Sc2AlN3 (P2/m)
functional: PET-OMAD-S (machine-learned potential)
cell volume per atom: 10.3 Å³ per atom